GGA-PBE gives CaCu2Si2 [I4/mmm] a D(E) averaged from about 0.2 eV below to about 0.2 eV above EF of 0.311 states/eV per atom.
r²SCAN predicts that HfWC2 [R-3m] has a D(E) averaged from about 0.2 eV below to about 0.2 eV above EF of 0.262 states/eV per atom and an average band velocity magnitude at EF of 6.419 10⁵ m/s.
vdW-DF-C09 gives STaTe3W [P3m1] (at p = 6 GPa) a D(E) averaged from about 0.2 eV below to about 0.2 eV above EF of 0.831 states/eV per atom.
r²SCAN predicts that AuLi2Sn [F-43m] (-2.4% isotropic strain within the (111) plane) has a D(E) averaged from about 0.2 eV below to about 0.2 eV above EF of 0.237 states/eV per atom, an average band velocity magnitude at EF of 10.83 10⁵ m/s, an E_strained − E_unstrained of 9.995 meV/atom and a ⟨σ∥⟩ (tension positive) of -3.792 GPa.
LDA gives VSnS2Se2 [P3m1] (+1.6% biaxial strain in the (0001) plane) a D(E) averaged from about 0.2 eV below to about 0.2 eV above EF of 0.473 states/eV per atom, a spin polarisation near the Fermi level of 76.23 %, a maximum local spin moment of 1.142 μ_B, an E_strained − E_unstrained of 4.309 meV/atom and a ⟨σ∥⟩ (tension positive) of 1.912 GPa.
LDA predicts that Ge2LaPd2 [I4/mmm] (at p = 2 GPa) has a D(E) averaged from about 0.2 eV below to about 0.2 eV above EF of 0.573 states/eV per atom.
LDA predicts that VNb3P4 [Pmm2] (remark: doubtful) has a D(E) averaged from about 0.2 eV below to about 0.2 eV above EF of 0.291 states/eV per atom.
GGA-PBE predicts that LiMg2Ag [Fm-3m] (-0.75% uniaxial strain along [111]) has a D(E) averaged from about 0.2 eV below to about 0.2 eV above EF of 0.342 states/eV per atom, an average band velocity magnitude at EF of 10.37 10⁵ m/s, an E_strained − E_unstrained of 0.396 meV/atom and an axial stress under uniaxial loading (tensile positive) of -0.732 GPa.
PW91 predicts that Au2In [P63/mmc] has a D(E) averaged from about 0.2 eV below to about 0.2 eV above EF of 0.280 states/eV per atom.
GGA-PBE predicts that O6RuSr2Ti [P4/mmm] (remark: doubtful) has a D(E) averaged from about 0.2 eV below to about 0.2 eV above EF of 0.369 states/eV per atom, a spin polarisation near the Fermi level of 5.63 % and a maximum local spin moment of 0.104 μ_B.
optB88-vdW gives CW [R3m] a D(E) averaged from about 0.2 eV below to about 0.2 eV above EF of 0.439 states/eV per atom and an average band velocity magnitude at EF of 4.330 10⁵ m/s.
LDA predicts that CN4Ti3V2 [R-3m] (uniaxial strain ε = -1.2% along [11-20]) has a D(E) averaged from about 0.2 eV below to about 0.2 eV above EF of 0.481 states/eV per atom, an E_strained − E_unstrained of 2.025 meV/atom and an axial stress under uniaxial loading (tensile positive) of -6.061 GPa.